Simulation summary

crystal & symmetry & system & experimental value & method & remark & surface energy per unit area [J/m2] \\
\hline
NaLiO8Cl2 & Amm2 & (010) surface, 3.4 Å film & - & PET-OMat-S (machine-learned potential) & - & 0.2 \\
bcc potassium & - & (110) slab, film thickness 11.2 Å & K (bcc, Im-3m): mean surface energy = 0.149 J/m² & WC & doubtful: it includes the strain energy of another functional's geometry & 0.1 \\